## NaLaTi2O6 [Pmn21], neutral Li interstitial, 40-atom cell
r2SCAN results
largest shift of a host atom: 0.604 Å

## Mg1 O6 W2 [Pmn21], S replacing O (site 1 of 4), 1 in 24
vdW-DF-cx results
remark: doubtful: it includes the strain energy of another functional's geometry
substitution energy: 3.66 eV

## MgZr6Bi2 [P-62m], (10-10) surface, 6.7 Å film
r²SCAN+SOC results
remark: doubtful: it includes the strain energy of another functional's geometry
surface energy: 1.42 J/m²

## UO3 [P212121]
sX-LDA results
calculated band gap: 3.76 eV
measured: UO3 (phase not stated): band gap = 2.3 eV

## Au4 Cu1 Pd3 [C2/m], neutral Pd vacancy defect (next to 8 Au and 4 Pd), 32-atom cell, from the pure elements
r2SCAN results
formation energy: 0.94 eV

## In1 Lu2 Ni2 [P4/mbm]
HSE06 results
density of states within about 0.4 eV of the Fermi level: 0.435 states/eV per atom

## Ni1 Si1 V1 [P3m1]
PBEsol+DMFT results
largest lasting moment of a d shell in the paramagnet: 0.688 μB
largest instantaneous moment of a d shell: 2.035 μB

## Bi1 Cr4 Se8 [R-3m], Al replacing Cr (site 1 of 2), 1 in 8
r2SCAN results
substitution energy: -0.28 eV